Calculated properties

Task: estimate the PBEsol result for SrCa2In2As4 in P-1 (P-1 order) (remark: doubtful: the gap is so narrow that the bands may be inverted).
Answer: electron effective mass 0.31 m_0

Q: What does AFQMC give for portlandite CaH₂O₂?
A: The cohesive energy Ec is 4.457 eV/atom.
Experiment gives it a cohesive energy of 2097.9 kJ/mol (298 K, enthalpy of atomisation at 298.15 K).

Task: estimate the rMS-RPBEl result for CaMnAlIn2 in P4/mmm (remark: not the ground state; doubtful).
Answer: density of states within about 0.2 eV of the Fermi energy 0.314 states/eV per atom

Q: What does PBEsol give for Nb₃HfO₈ in #166 (-2% (0001) biaxial strain)?
A: The volume per atom is 10.2 Å3/atom.